| Formula | System | Method | Remark | min. Mo-Mo bond distance [Å] | Maximum Mo–Mo bond length [Å] | Mo–N bond length to the adsorbate [Å] |
|---|---|---|---|---|---|---|
| bare Mo(110) | surface Mo atom (bonded to 10 Mo, and to N of the adsorbate; level with the adsorbate-free surface's top heavy atom; one of 2 alike) beside reacted NF3 (split into N (on Mo) and 3 × F (on Mo)), coverage 0.89 per nm² | r2SCAN+rVV10 | other products may be lower | 2.66 | 3.17 | 1.94 |